First-principles data

## monoclinic polymorph of Hf0.5Zr0.5O2 (space group P21/c), clamped to the polar phase's (001) plane at -3% biaxial strain, in its own lowest orientation, one quasi-random Hf16Zr16O64 cell
r2SCAN+rVV10 results
remark: not checked against measurements
energy relative to the polar Pca21 film: -32.4 meV per formula unit

## 180° domain wall on (010) in ferroelectric orthorhombic Pca2_1 HfO2 with H substituted for O at the wall, with the tetragonal pattern kept and the polar layers in register, charge +1, defect at (0.25, 0.25, 0.25) of the non-polar parent's cell, 4-fold O site, one defect per 53 Å² of wall, wall moving with oxygen staying in its cation tetrahedron
r2SCAN+rVV10 results
remark: not checked against measurements
barrier for the same area of wall without the defect: 0.264 eV

## aqueous [VOF2(H2O)3], octahedral, doublet
B3LYP-D4/C-PCM with 12 explicit outer waters results
mean bond length from V to F: 1.917 Å
mean bond length from V to oxo: 1.590 Å
mean bond length from V to water: 2.188 Å
number of hydrogen bonds donated to the outer waters: 4
number of hydrogen bonds accepted from the outer waters: 5

## aqueous-phase oxidation of SiF3-H at the Si-H bond by the HO2⁻ anion, 3 further explicit waters, etchant at 1 mol/L, multistep oxidation
ωB97M-V/SMD//B3LYP-D4 results
remark: this method missed its lab check
electronic energy of the reactant complex relative to the separated reactants: -16.0 kJ/mol
electronic energy of the intermediate relative to the separated reactants (adduct): -120.0 kJ/mol
electronic energy of the product complex relative to the separated reactants: -585.1 kJ/mol

## SiHCl3_ads on molybdenum (321)
detailed balance with unit sticking on optB88-vdW//rev-vdW-DF2 results
remark: the same calculation in rev-vdW-DF2 missed its lab check on binding energies; some starts fell apart, so it may be short-lived
log10 of the desorption rate constant in s⁻¹ (200 °C): 6.7
log10 of the desorption rate constant in s⁻¹ (300 °C): 8.2
log10 of the desorption rate constant in s⁻¹ (400 °C): 9.3

## O2/C54-TiSi2(001) adsorption system with a bare substrate, coverage 0.64 per nm², intact
rev-vdW-DF2 results
remark: not checked against measurements; the thin slab distorts; the surface is metastable, as it has a lower form; at best metastable, as a reacted form is lower in r2SCAN+rVV10
adsorption energy (negative if bound): -3.61 eV

## cubic diindium trioxide, boron atom occupying an oxygen lattice site
r2SCAN with HSE06 band edges results
highest stable charge: 5 e
lowest stable charge: 0.00 e

## nickel monoaluminide in #221, unsupported 1.07-nm-thick nanosheet with (111) faces, made, 13 atomic layers, both faces Al-terminated, with 7.1 H atoms/nm² adsorbed in an ordered layer on the top face, 300 K, current along [10-1]
r2SCAN meta-GGA results
remark: not checked against measurements
ballistic conductance per width: 10.5 G₀/nm
ballistic conductance per cross-sectional area: 0.758 ×10¹⁵ S/m²
ratio to the bulk's ballistic conductance per area: 0.738
ratio to the bulk's conductivity (at the same constant relaxation time): 0.544
ratio to the clean film's ballistic conductance (along the same crystal direction): 1.11

## a shorted capacitor of wurtzite Al0.67Sc0.33N (0001) between Mo(110) electrodes, 8 cation planes thick, ordered alloy with zigzag chains of the rarer cation, bcc Mo strained to fit the film, abrupt single-domain model, with 1 N added for each outermost cation at its top interface, polarized away from the top interface
r2SCAN+rVV10 results
remark: not checked against measurements; an electrode reconstructed
out-of-plane zero-field polarization of the structure in the film's middle (counted from the layered hexagonal structure): 101.7 μC/cm²
electric displacement field in the film's middle: 99.4 μC/cm²
out-of-plane strain in the film's middle (relative to the bulk at the same in-plane lattice): -0.5 %

## isolated neutral B–Ir atom pair, lowest electronic state found, relative to the separate atoms
scalar-relativistic ωB97M-V results
remark: not checked against measurements
interaction energy (0.2 Å apart): 6119.2 eV
interaction energy (0.25 Å apart): 3744.4 eV
interaction energy (0.3 Å apart): 2452.1 eV
interaction energy (0.35 Å apart): 1662.4 eV
interaction energy (0.4 Å apart): 1154.3 eV
interaction energy (0.45 Å apart): 821.6 eV

## Ge(100)-(2×1) with H-Ge-Ge-H surface dimers (one H per dimer atom), reaction SiH3Me → SiH2Me* + H* (SiH3Me = methylsilane), 1.28 nm² cell
r2SCAN+rVV10 results
length of the new Si-Ge bond in the product: 2.39 Å
length of the new H-Ge bond in the product: 1.53 Å

## the reaction Al(CH3CH(CH2)CH3)2Cl* → Al(CH3CH(CH2)CH3)Cl* + CH3CH(CH2)CH3* on Al-terminated Al3Ta(110)
optB88-vdW//rev-vdW-DF2 results
remark: the same calculation in rev-vdW-DF2 missed its lab check; a pose with a barely broken bond is lower; the top lies below the separated reactants or products
activation barrier from the adsorbed reactant: 0.12 eV